DFT results

LDA run on Al2InPAs2 (I-4m2) finished: shear modulus (Hill average) = 37.59 GPa, Young's modulus (Hill average) = 96.64 GPa, elastic constant C11 = 134.2 GPa, elastic constant C12 = 34.67 GPa, elastic constant C13 = 58.20 GPa
MS-B86bl run on BaPd2Pt2Ag (Imm2) finished: theoretical band gap = 0.00 eV